{"compound": "Mg2Al2Se5", "space_group": "P-3m1", "method": "a calculation of effective masses (r2SCAN on HSE06's structure, without spin-orbit coupling)", "remark": "or more", "hole mass in the heaviest direction [mₑ]": 50}